First-principles data

1. 3C-SiC [F-43m], (N_C–V_C) defect complex, 3C polytype, charge 0, spin 1/2, about Cs symmetry, nucleus: C with 4 Si at 1.87 to 1.89 Å, 1.87 Å from the atom with the most spin, mean of 2 alike: DD-PBE0 on HSE06 geometries isotropic ¹³C hyperfine coupling a 13.1 MHz, axial ¹³C hyperfine coupling b (A∥ = a + 2b) 2.24 MHz, net spin on the atom (in its Voronoi cell) 0.021 electrons
2. cubic C [Fd-3m], O_C, charge -1, spin 1/2, about Cs symmetry, nucleus: C with 4 C at 1.53 to 1.55 Å, 2.32 Å from the atom with the most spin, mean of 2 alike: r2SCAN on HSE06 geometries (remark: in a test radical the isotropic part was over 25% off the all-electron value) isotropic ¹³C hyperfine coupling a 42.6 MHz, axial ¹³C hyperfine coupling b (A∥ = a + 2b) 3.77 MHz
3. corundum (Al2O3), (C_O–N_O) defect complex, charge +2, spin 1/2, about C1 symmetry, nucleus: C with 1 N at 1.41 Å, 1 O at 1.49 Å and 3 Al at 2.14 to 2.26 Å, part of the defect and with the most spin: DFT-HSE06 isotropic ¹³C hyperfine coupling a 89.6 MHz, axial ¹³C hyperfine coupling b (A∥ = a + 2b) 60.7 MHz, net spin on the atom (in its Voronoi cell) 0.543 electrons, net s spin on the atom (in its PAW sphere) 0.023 electrons, net p spin on the atom (in its PAW sphere) 0.308 electrons
4. sinoite (Si2N2O), (C_N–V_O) defect complex, charge +2, spin 1/2, about C1 symmetry, nucleus: C with 3 Si at 1.80 to 1.81 Å, part of the defect and with the most spin: DFT-HSE06 isotropic ¹³C hyperfine coupling a 60.2 MHz, axial ¹³C hyperfine coupling b (A∥ = a + 2b) 67.0 MHz, net spin on the atom (in its Voronoi cell) 0.799 electrons, net s spin on the atom (in its PAW sphere) 0.021 electrons, net p spin on the atom (in its PAW sphere) 0.374 electrons